Calculated properties

[MACE-MPA-0 (machine-learned potential)] Ta3AlC2 MAX phase, Al-site Mg, 1 of 8 replaced: substitution energy = 1.38 eV
[r²SCAN] C15 NbCr2 (Fd-3m), Nb-site Na, 1 of 8 replaced: D(E) averaged from about 0.4 eV below to about 0.4 eV above E_F = 0.762 states/eV per atom